Crystal & Space group & Case & Method & Electronic DOS in a window of about ±0.2 eV centered on the Fermi energy [states/eV per atom] & Average band velocity magnitude at EF [10⁵ m/s] \\
\hline
rhombohedral Au1 Cu1 Ga1 La1 & R3m, #160 & fixed LaNiCuGa cell & vdW-DF2 & 0.689 & 3.979 \\